Computed values

crystal & space group & theory & remark & result \\
\hline
SbAsCl3F5 & P2_1/m & r2SCAN+D4 & - & magnetic moment per atom 0.00 μB per atom \\
HgTe & Pnma & r2SCAN+D4 & the crystal is unstable & exothermicity of the O2 uptake reaction 3.10 eV per molecule \\
NdO(OH) & P2_1 & r2SCAN+rVV10 & 4f moments left out & magnetic moment per atom 0.00 μB per atom \\
CuMnO4 & C2/c & r²SCAN & - & maximum local magnetic moment 0.66 Bohr magnetons; μ_0M_s 0.00 T; magnitude of the spin polarization at the Fermi level 11 % \\
K3InAs2 & Ibam & r²SCAN & - & mean atomic volume 33.8 Å³ per atom \\
K2NiPdF6 & C2/m & r2SCAN+U & - & mass per unit volume 4.15 g/cm3 \\
BaMnPb & P4/nmm & r²SCAN & - & maximum local magnetic moment 4.38 Bohr magnetons; μ_0M_s 0.00 T; magnitude of the spin polarization at the Fermi level 0.0 %; energy change from FM to the most stable non-FM ordering -137.4 meV per magnetic atom \\
Lu2O2(SO4) & C2/c & r²SCAN & - & mass per unit volume 7.87 g/cm3; decomposition energy (negative if stable) -12 meV atom⁻¹; cohesive energy 6.07 eV per atom \\
LiReMn2H6 & R-3 & r2SCAN+rVV10 & - & magnetic moment per atom 0.00 μB per atom \\
Mn2FeCl6 & P2_12_12 & r2SCAN+U+rVV10 & - & magnetic moment per atom 0.00 μB per atom \\
Na2Be5P4 & P-4m2 & GGA-PBE & - & mass per unit volume 2.22 g/cm3; decomposition energy (negative if stable) 21 meV atom⁻¹; cohesive energy 3.52 eV per atom \\
KSbO2 & C2/c & r²SCAN & - & mass per unit volume 4.26 g/cm3; decomposition energy (negative if stable) -38 meV atom⁻¹ \\
CsTlSrTe3 & Cmcm & GGA-PBE & - & mean atomic volume 44.7 Å³ per atom \\
VOs & Pm-3m & r²SCAN & - & magnetic moment per atom 0.36 μB per atom \\
CsMn2F6 & Imma & r2SCAN+U & - & computed smallest valence-to-conduction band separation at the same k-point 0.25 eV \\
LuBi2O4Cl & P4/mmm & GGA-PBE & - & ΔH_f -1.99 eV per atom \\